Calculated properties

Cu (111), bare, HfI4 adsorbed on a full inhibitor layer of acetylacetone (enol) (bound by Hacac → C5H7O2* + ½ H2; 2.7 per nm²), 1.48 nm² cell, gas at 10 Pa; transition-state theory on optB88-vdW//r²SCAN+rVV10 (remark: not checked against measurements; it binds more strongly between the inhibitors; with estimated vibrations); log10 θ_mol,eq (fractional, non-reactive) at 250 °C -8.8
W (110), bare, (cyclopentadienyl)tris(dimethylamido)hafnium adsorbed on a full inhibitor layer of thiophene (bound by thiophene → C4H4S*; 2.7 per nm²), 1.48 nm² cell, gas at 10 Pa; transition-state theory on optB88-vdW//r²SCAN+rVV10 (remark: not checked against measurements; with estimated vibrations); log10 θ_mol,eq (fractional, non-reactive) at 250 °C -5.2